DFT results

| Compound | Space group | System | Method | Remark | Result |
|---|---|---|---|---|---|
| Ti₂CuHg | P4/nmm, No. 129 | - | DFT-r2SCAN | the magnetic order is undecided | max. atomic moment 0.62 μB; saturation magnetization 0.00 T; magnitude of the spin polarisation P at the Fermi energy 0.00 %; E(lowest non-FM order) − E(FM) 0.0 meV per magnetic atom |
| Mg₁₁Zn₄CrS₁₆ | I4/mmm, No. 139 | (0 0 1) surface | DFT-r2SCAN | - | surface energy σ 0.40 J m⁻² |
| HfSiAs | Pnma, No. 62 | (1 0 1) surface | DFT-r2SCAN | - | work function 4.26 eV |
| Hf₂ZnN | Cmcm, No. 63 | (0 4 1) surface | DFT-r2SCAN | - | work function 4.04 eV |
| Cu3Ta4O12 | R32 | - | DFT-r2SCAN | the magnetic order is undecided | net magnetization 0.05 μB per atom |
| Tm₁₁Sb₂Te₂₀ | P2/m, No. 10 | - | r2SCAN+rVV10 | - | mean atomic volume 33.4 Å³ per atom |
| TiGeSi₁₀N₁₆ | Pm, No. 6 | - | DFT-r2SCAN | - | bulk elastic modulus 234 GPa |
| Pd₅Cu₂Ga | Pbam, No. 55 | (0 0 1) surface | DFT-r2SCAN | - | surface energy σ 1.62 J m⁻² |
| LiWO₃ | P2₁/c, No. 14 | (1 0 1) surface, against: TiO2 | band alignment in G0W0 (on r2SCAN's bands) | about 0.7 eV less on a face of like energy | ionization energy (G0W0) 5.96 eV; EA (G0W0) 3.92 eV; hole barrier height Φh from rutile-phase TiO₂ (G0W0) -2.21 eV; minimum band offset relative to rutile TiO₂ (G0W0) -2.21 eV |
| Zr₃Ti₂Si₃ | P6₃/mcm, No. 193 | - | DFT-r2SCAN | - | density ρ 5.37 g/cm³; energy relative to competing phases -4 meV per atom; crystal binding energy relative to isolated atoms 5.95 eV/atom; density of states at the Fermi level 0.40 per eV per atom |
| TmHfN₂ | P6₃/mmc, No. 194 | (101̄0) surface | DFT-r2SCAN | - | work function 3.30 eV |
| Ti₃O₄ | Cmmm, No. 65 | (2 0 1) surface | DFT-r2SCAN | - | adsorption energy of intact NH₃ (r²SCAN) -0.86 eV |